First-principles data

LaYZn2As2O2 in P4mm, Li(Zn), in the growth environment that most promotes this defect
functional: r2SCAN with HSE06 band edges
defect formation energy of the 0 charge state for E_F at the valence band edge: 0.56 eV
defect formation energy of the -1 charge state for E_F at the valence band edge: 0.57 eV

BaSrRhGa in R3m
functional: r2SCAN+rVV10
calculated bandgap in the monolayer limit: 0.00 eV

wurtzite AlN in P63mc, V(Al)-S(N)
functional: DFT-r2SCAN
remark: S_N–v_Al can rearrange into a lower defect
energy of the lowest-lying structure found with net charge -2 and pair distance 3.08 Å, referenced to the closest pair: 1.83 eV
energy of the lowest-lying structure found with net charge -2 and pair distance 3.64 Å, referenced to the closest pair: 2.02 eV
energy of the lowest-lying structure found with net charge -2 and pair distance 4.37 Å, referenced to the closest pair: 1.96 eV

CaBi2PdO6 in R3, (10-14) face, O termination above O, O and 2 Bi, from the bulk band edges
functional: DFT-HSE06
E_vac − E_CBM: 4.33 eV

alpha-Si3N4, Rh(Si), Wyckoff 6c, x = 0.08, y = 0.51, z = 0, in the chemical potential limit that most favors the defect
functional: r2SCAN with HSE06 band edges
formation energy for E_F in the middle of the band gap: 5.51 eV

SrMn(SeO4)2 in R-3, (10-14) surface, ending in O over O and O
functional: r2SCAN+U
out-of-plane displacement of outer oxygen atoms (positive away from the slab centre): 0.14 angstrom

TlI in Cmcm
functional: r2SCAN+rVV10
calculated E_g^dir (with SOC): 2.04 eV
experiment: band gap = 2.8 eV

CaCuO2 in P4/mmm, (001) face, a half-occupied layer of CuO2 termination above Ca
functional: DFT-r2SCAN
Cu magnetic moment (topmost sites, within atomic spheres): 0.43 μ_B

Ni3Sb in Pmmn, (010) face, a half-occupied layer of Ni termination above NiSb
functional: DFT-r2SCAN
work function Φ: 4.50 eV

Pb3GeO5 in P21, O vacancy, site 2a at 0.12 0.69 0.89, in the growth that favours it most
functional: r2SCAN with HSE06 band edges
defect formation energy of the +2 charge state for E_F at the valence band edge: -2.45 eV
defect formation energy of the +1 charge state for E_F at the valence band edge: -0.79 eV
defect formation energy of the 0 charge state for E_F at the valence band edge: 0.95 eV
defect formation energy of the -1 charge state for E_F at the valence band edge: 4.09 eV
defect formation energy of the -2 charge state for E_F at the valence band edge: 7.24 eV

TlBiTe2 in R-3m, Pb on Tl's site, in the growth that favours it most
functional: r2SCAN+rVV10 with HSE06 band edges
remark: further charges may be stable
formation energy for E_F in the middle of the band gap: 0.13 eV

zinc blende ZnSe, interstitial arsenic diffusion, singly negative
functional: CCSD(T) embedded in RPA+
remark: In r2SCAN, at the highest saddle, a mostly filled level lies 0.18 eV above the host's conduction edge, so with that method's gap the defect may not hold this charge there; this method missed its lab check
3D migration barrier: 0.78 eV

MgHg2CdTe4 in I-42m, N on Te's site
functional: r2SCAN+rVV10 with HSE06 band edges
remark: further charges may be stable
ε(+/-) − E_v: 0.03 eV
E_c − ε(+/-): 1.08 eV

monoclinic ZrO2 in P21/c, Ca on Zr's site next to La on Zr's site
functional: DFT-HSE06
remark: the host may rearrange around Ca_Zr–La_Zr(-1)
μ_spin(q = -1): 0 μ_B

metacinnabar (HgS), V(S)
functional: DFT-HSE06
remark: further charges may be stable
ε(2+/+) − E_v: 0.38 eV
E_c − ε(2+/+): 0.01 eV
ε(+/0) − E_v: 0.39 eV
donor ionization energy (+/0): 0.00 eV

Ca3Zn4In2 in C2/m, (20-1) face, a half-occupied layer of Ca termination above Zn
functional: DFT-r2SCAN
average surface energy of the two slab faces: 0.92 J/m²
mean tensile surface stress averaged over in-plane directions: 0.5 N/m